Calculated properties

Q: What does r²SCAN give for Y2Ni12P7 (space group P-6)?
A: The mean Bader basin volume (Y) is 13.4 Å³, the mean Bader basin volume (Ni) is 10.6 Å³ and the mean Bader basin volume (P) is 14.6 Å³.

Q: What does r²SCAN+rVV10 give for AgBi<sub>3</sub>Te<sub>5</sub> (space group C2/m)?
A: The mean Bader charge (Ag) is 0.22 e, the mean Bader charge (Bi) is 0.77 e and the mean Bader charge (Te) is -0.51 e.

Q: What does r²SCAN give for Fe<sub>6</sub>CoPd<sub>5</sub> (space group Immm)?
A: The magnetisation is 1.60 T and the spin polarisation at Fermi level is -66 %.

Task: estimate the r²SCAN result for Ni<sub>7</sub>Pt<sub>2</sub>Cu (space group P-1).
Answer: mean Bader basin volume (Ni) 10.6 Å³, mean Bader basin volume (Pt) 16.5 Å³ and mean Bader basin volume (Cu) 10.3 Å³